Calculated properties

InGaS2 (space group P-6m2), -2.25% uniaxial strain along [1-100], other dimensions held | vdW-DF-cx | hole mass (harmonic mean over directions) 0.355 m_e